Computed values

ordered Mg$_{0.5}$Zn$_{0.5}$Se$_{0.25}$Te$_{0.75}$ (Fmm2, no. 42), ε_[100] = -0.5%, uniaxial by DFT (PBEsol) -> calculated smallest direct gap 1.443 eV
cubic potassium aluminate, using the RbAlO$_{2}$ cell parameters by HSE06@PBE -> calculated smallest direct gap 4.434 eV